First-principles data

DFT (r2SCAN) run on As substituting for Si at the coincidence interface of tetragonal MoSi2(110) with bcc Ta(110), most stable site, one solute atom per 1.06 nm², matched at 3:7 surface cells, rotated by 24.7°, Ta strained by 1.4% and -3.1% (remark: an idealized interface, with no sites tried inside the Ta) finished: shortest As-Si distance from the solute = 2.53 Å, shortest As-Mo distance from the solute = 2.58 Å, shortest As-Ta distance from the solute = 2.64 Å, Bader charge of the As solute = -0.76 e, Voronoi volume of the As solute = 14.2 Å³